Simulation summary

At the r2SCAN+rVV10 level, a free-standing (001) film of 6 cation layers cut from tetragonal (P42/nmc) HfO2 (indexed on a 3.6 × 3.6 × 5.2 Å cell, with 4 H2O taken up on each face per 25 Å² cell) (remark: not checked against measurements; the film left that phase as it relaxed, and what it became depends on the search; some molecules are loosely bound and turn easily; sensitive to the arrangement of H) shows a (d_1,2 − d_bulk)/d_bulk for cation planes numbered from the face with higher E_vac of 1.3 %, a (d_2,3 − d_bulk)/d_bulk for cation planes numbered from the face with higher E_vac of 1.1 %, a (d_3,4 − d_bulk)/d_bulk for cation planes numbered from the face with higher E_vac of 1.1 %, a (d_4,5 − d_bulk)/d_bulk for cation planes numbered from the face with higher E_vac of 1.0 % and a (d_5,6 − d_bulk)/d_bulk for cation planes numbered from the face with higher E_vac of 1.1 %.
According to r2SCAN+rVV10, a free-standing (001) film of 6 cation layers cut from monoclinic (P21/c) Hf0.5Zr0.5O2 (Hf and Zr in alternate planes, at +3% biaxial strain, bare) (remark: this method missed its lab check) has a bulk-referenced out-of-plane strain between cation planes 1 and 2 (labeled from the surface, two-face average) of 4.9 %, a bulk-referenced out-of-plane strain between cation planes 2 and 3 (labeled from the surface, two-face average) of 1.9 % and a bulk-referenced out-of-plane strain between cation planes 3 and 4 (labeled from the surface, two-face average) of 2.1 %.